Calculated properties

formula; space group; system; method; remark; result
Ir(111), with a quarter layer of O in fcc hollows (2×2); -; "Si atom (in H4NSi3; bonded to H and N, and to O and Ir of the surface) of reacted trisilylamine (split into H4NSi3 (on Ir and O) and 5 × H (on Ir)), coverage 0.98 per nm²"; r²SCAN ΔSCF on r²SCAN+rVV10 geometries; "not checked against measurements; other products may be lower"; "Si 2p3/2 core-level shift (CLS) referenced to Si coordinated by 3 H and N in gas-phase SiH₃(NSi₂H₆), aligned to the vacuum level by adding the adsorbate-free surface's work function -1.08 eV; initial-state part of the Si 2p3/2 shift (relative to Si bonded to 3 H and N in gaseous SiH3(NSi2H6), after adding the adsorbate-free surface's work function) 1.60 eV; final-state (screening) part of the Si 2p3/2 shift (relative to Si bonded to 3 H and N in gaseous SiH3(NSi2H6), after adding the adsorbate-free surface's work function) -2.68 eV"
AlH(EtCp) adsorbed on Al/Ir-terminated IrAl(110); -; -; optB88-vdW//rev-vdW-DF2; the same calculation in rev-vdW-DF2 missed its lab check; formation energy referenced to solid Al and gas-phase CH₄ and H₂ 4.30 eV
zinc-blende AlAs; F-43m; Cu on Al's site; r²SCAN with HSE06 band edges + a polaron self-interaction correction; this method missed its lab check on levels; "no-phonon line energy for electron trapping by the defect in charge state -1 0.65 eV; Franck–Condon relaxation energy on electron trapping by the -1 charge state 0.16 eV; average phonon energy for electron capture in charge state -1 38 meV; HR factor S, lower limit (e⁻ capture, charge state -1) 4.1; classical NMP barrier (e⁻ capture, initial charge state -1) 0.39 eV; emission bandwidth at 300 K for electron capture by a center of charge -1 0.23 eV"
the gas-phase dissociation SnH2Br2 → SnHBr2 + H; -; -; ωB97M-V//ωB97X-D3(BJ); not checked against measurements; BDE(0 K) 2.98 eV
amorphous SiCN:H with a hydrogen content of 39 at.% (simulation cell Si₃₆N₂₂C₂₈H₅₄); -; reaction Si-CH3 + NH3 → Si-NH2 + CH4 of one molecule with one Si-CH3 bond, at one 1.85 Å bond picked for a low product, with the attacked Si bonded to 2 N and 2 C, and the leaving C to 3 H and 1 Si at angles of 108°, 110° and 114° to the bond, at the transition state; r²SCAN+rVV10; the glass is a bond-switching model; "imaginary normal-mode frequency with the remainder of the glass matrix immobilized 1298 1/cm; distance between the attacked Si and the leaving C 2.39 Å; interatomic distance from the attacked Si center to the N of the reacting molecule 1.83 Å; distance of the transferred hydrogen atom from the molecule's nitrogen atom 1.18 Å; distance d(C–H) between the leaving and transferred atoms 1.49 Å"
oxygen vacancy in amorphous indium–gallium–zinc oxide (In:Ga:Zn atomic ratio 2:3:1); -; 174-atom supercell, sample 7; HSE06 (relaxed in HSE06) + transition-state theory with r²SCAN prefactors; "a learned potential made the glass; not checked against measurements; a lower path may be missing"; "log10(D [cm²/s]) (q = +2, T = 100 °C) -24.0; log10(D [cm²/s]) (q = +2, T = 200 °C) -19.0; log10(D [cm²/s]) (q = +2, T = 300 °C) -15.8; log10(D [cm²/s]) (q = +2, T = 400 °C) -13.5"
aqueous Si(NH2)3-N(CH3)2; -; before any attack on the bond shown by the dash; B3LYP-D4/C-PCM; -; Si–N distance to the leaving group 1.728 Å
conversion of adsorbed BH₃ and adsorbed fluorine into adsorbed BH₂ and adsorbed HF on Ru(0001); -; -; harmonic transition-state theory on RPBE//rev-vdW-DF2; -; "log10 k_fwd (s⁻¹ per site, unit coverages) at 200 °C 2.9; log10 k_fwd (s⁻¹ per site, unit coverages) at 300 °C 4.7; log10 k_fwd (s⁻¹ per site, unit coverages) at 400 °C 6.0; 300 °C reverse rate constant per site at unit coverages, log10(k/s⁻¹) 9.3"
amorphous InGaZnO4 of low density (5.24 g/cm³); -; H on metal at an O vacancy holding two H (charge +2); HSE06 on r²SCAN geometries; "such values missed their lab check, which had only other elements; a learned potential made the glass; some sites include a lasting rearrangement of the glass"; "site-averaged ²H NMR quadrupolar coupling magnitude C_Q (8 sites) 0.070 MHz; min abs(C_Q) for ²H over 8 sites 0.051 MHz; largest absolute ²H quadrupole coupling constant C_Q among 8 sites 0.081 MHz; standard deviation (1σ) of the magnitude of the ²H quadrupolar coupling constant C_Q over 8 sites 0.011 MHz"
CHC(O)CHO* → CHC(O)CO* + H* on Cu(111); -; -; harmonic transition-state theory on rev-vdW-DF2; this method missed its lab check on barriers; "log₁₀ of the forward rate constant k_f (s⁻¹) at 200 °C 3.9; log₁₀ of the forward rate constant k_f (s⁻¹) at 300 °C 5.5; log₁₀ of the forward rate constant k_f (s⁻¹) at 400 °C 6.7; 300 °C reverse rate constant per site at unit coverages, log10(k/s⁻¹) 9.3"
TiSi2; Cmcm; Ti vacancy; PBEsol; the same calculation in r2SCAN missed its lab check on diffusion in compounds; defect formation energy (effective), E_f^eff, for the on-stoichiometry crystal at 300 °C 1.05 eV
peroxide O-O bond arising from self-trapping of holes (net charge +2) in amorphous In-Ga-Zn-O with [In]:[Ga]:[Zn] = 3:1:1; -; on atoms up to a few Å from a valence-band-edge O atom initially bound to Zn at 1.88 and 1.97 Å and to In at 2.09 Å, Fermi energy at the conduction band edge, with respect to the perfect film; HSE06; "a learned potential made the glass; not checked against measurements, and a related check on crystals missed; one site in one model"; E^f (q = +2) 3.18 eV
clean strained Si(001)-(2×1), ε_∥ = −1.5%; -; "reaction SiHCl3(g) → SiHCl2* + Cl* (dissociative adsorption; the two halves go to the two atoms of one dimer) at whichever two nearby dimer atoms give the lowest path (bare Si and bare Si), slab model with a 2.29 nm² lateral cell"; transition-state theory on r²SCAN+rVV10; this method missed its lab check on barriers; "log10(rate/s⁻¹) per free site from the gas at 1 Torr, 400 °C 2.2; log10(rate/s⁻¹) per free site from the gas at 1 Torr, 600 °C 2.0; log10(rate/s⁻¹) per free site from the gas at 1 Torr, 800 °C 2.0; log10(rate/s⁻¹) per free site from the gas at 1 Torr, 1000 °C 1.9; lg(k/s⁻¹), adsorbed state → TS, at 400 °C 10.6; lg(k/s⁻¹), adsorbed state → TS, at 600 °C 10.8"
Cu at the coincidence interface of Rh(111) with Si-terminated 3C-SiC(111); -; one solute atom per 0.75 nm², matched at 4:3 surface cells, rotated by 30°, SiC strained by 0.7% and 0.7%; PBEsol; "the same calculation in r2SCAN missed its lab check; an idealized interface, with no sites tried inside the SiC; the conductor would break within itself first; includes a transfer of charge that parted faces wouldn't have"; Rice-Wang ΔW_sep per solute, solute retained on the cleaved SiC surface (< 0 embrittling) 0.00 eV
fluorinated α-Al2O3(0001), with 15.3 F per nm²; -; reaction Al(acac)* + 2 F* → Al vacancy + AlF2(acac)(g) at a top Al atom (originally bonded to 3 O and 3 F), 1.37 nm² cell; ωB97M-V//r²SCAN+rVV10; not checked against measurements; energy required for desorption of the etch product 2.15 eV
gaseous MnOCl2; -; name: dichlorooxomanganese; B2GP-PLYP-D3(BJ)//ωB97X-D3(BJ); "not checked against measurements; spin-contaminated"; "vertical ionization potential 10.98 eV; adiabatic ionization potential with rearrangement of the cation 10.00 eV; vertical electron affinity (VEA) 3.30 eV; adiabatic electron affinity (AEA) 3.84 eV"